DFT results

Formula	System	Functional	Result
gaseous IrCp(CO)(NCMe)	name: (acetonitrile)(carbonyl)(cyclopentadienyl)iridium	ωB97M-V//ωB97X-D3(BJ)	positive-ion energy change on relaxing from the neutral's geometry (ion undergoes rearrangement) -1.37 eV
gaseous TaCl3(OiPr)2	name: trichlorodiisopropoxotantalum	ωB97M-V//ωB97X-D3(BJ)	cation relaxation energy (E_relaxed − E_neutral geometry) -1.20 eV; negative-ion energy change on relaxing from the neutral's geometry -0.44 eV